{"formula": "RbCuO", "sg": "I4/mmm", "xc": "GGA-PBEsol", "remark": "doubtful", "static dielectric constant": 7.1}
{"formula": "AlTe", "sg": "I4/mcm", "xc": "DFT-LDA", "formation energy per atom [eV per atom]": -0.17}
{"formula": "Pt3In", "sg": "P6_3/mmc", "xc": "r²SCAN", "calculated density [g/cc]": 17.87, "avg. NN distance rNN [Å]": 2.814, "cell parameter a [Å]": 5.702, "lattice parameter c [Å]": 4.620, "mean distance between the platinum site and the 12 closest atoms [Å]": 2.841, "expt.": "Pt3In (yixunite, Pm-3m): density = 18.33 g/cm³"}
{"formula": "InAuNiSn", "sg": "P3m1", "xc": "GGA-PBEsol", "V/N [Å³ per atom]": 19.2}